DFT results

CoAg (P-6m2) | WC | density of states within about 0.2 eV of the Fermi energy 1.143 states/eV per atom | average electron speed at the Fermi level 3.045 10⁵ m/s | spin polarisation near the Fermi level -73.45 % | highest spin moment of any atom 1.717 μB
WGeSi (I4mm), (110) face, 13.8 Å film | DFT (PBE) | density of states within about 0.2 eV of the Fermi energy 0.552 states/eV per atom
PtSn₄ (Ccce), (110) face, 8.4 Å film | DFT (PBEsol) | density of states within about 0.2 eV of the Fermi energy 0.482 states/eV per atom
CuSnO2 (P4mm), sheet, 1 layer | DFT (LDA) (remark: doubtful) | density of states within about 0.2 eV of the Fermi energy 0.233 states/eV per atom
MoSi2-type Ti₂Zn (I4/mmm), (001) face, 10.7 Å film | DFT (PBEsol) | density of states within about 0.2 eV of the Fermi energy 1.355 states/eV per atom
Re (P6₃/mmc), (0001) face, 11.2 Å film | DFT (PBEsol) | density of states within about 0.2 eV of the Fermi energy 0.594 states/eV per atom
delta-TiH₂ (Fm3̄m) | DFT (r2SCAN) | density of states within about 0.2 eV of the Fermi energy 0.553 states/eV per atom | average electron speed at the Fermi level 1.975 10⁵ m/s
rutile VO₂, (100) face, 11.5 Å film | DFT (PBE) | density of states within about 0.2 eV of the Fermi energy 0.444 states/eV per atom | spin polarisation near the Fermi level 99.68 % | highest spin moment of any atom 0.959 μB
Au, (001) surface slab, about 12 Å thick, with Ta for the outermost Au | PBE+SOC | density of states within about 0.2 eV of the Fermi energy 1.214 states/eV per atom
RuCoSi2 (P21), (001) surface, 9.1 Å film | DFT (LDA) | density of states within about 0.2 eV of the Fermi energy 0.485 states/eV per atom
TiGa₃, (100) surface slab, about 8 Å thick, with Ge for the outermost Ga | DFT (PBEsol) | density of states within about 0.2 eV of the Fermi energy 0.475 states/eV per atom
4H(b)-TaSe₂, two-dimensional crystal, 3 layers | DFT (r2SCAN) | density of states within about 0.2 eV of the Fermi energy 0.559 states/eV per atom
Hg₂STe (R3m) | r2SCAN+D4 | density of states within about 0.2 eV of the Fermi energy 0.063 states/eV per atom
NiCu₂ (C2/m) | DFT (PBE) | density of states within about 0.2 eV of the Fermi energy 0.582 states/eV per atom
Zr4TaC5 (I4/mmm), (110) surface, 4.6 Å film | DFT (PBEsol) | density of states within about 0.2 eV of the Fermi energy 0.265 states/eV per atom
NiSi (Pmmn) | DFT (r2SCAN) | density of states within about 0.2 eV of the Fermi energy 0.251 states/eV per atom | average electron speed at the Fermi level 6.018 10⁵ m/s